First-principles data

crystal; system; functional; remark; d_min(Cu–Cu) [Å]; max. Cu-Cu bond distance [Å]; d(Cu–Cl_ads) [Å]
clean Cu(111); "surface Cu atom (bonded to 9 Cu, and to Cl of the adsorbate; 0.1 Å above the adsorbate-free surface's top heavy atom) beside intact adsorbed AsCl3, coverage 1.14 × 10¹⁴ cm⁻²"; r²SCAN+rVV10; at best metastable, as a reacted form is lower; 2.51; 2.58; 2.49